Calculated properties

PBE0 gives Cd₂LuSbO₆ (C2/m) (lattice fixed to that of Ca₂LuSbO₆) a theoretical band gap of 3.68 eV.